Simulation summary

Within rev-vdW-DF2, Pb7BeI16 in Cm is found to have an energy above competing phases of 34 meV/atom.
Within r²SCAN solubilities by mass action, with pair-diffusion equations, 30 nm P-doped Ge (2×10¹⁹ cm⁻³) on Ga-doped Ge (1×10¹⁷ cm⁻³), annealed at 600 °C for 200 s is found to have an active dopant at the surface of 1.85 10¹⁹ cm⁻³.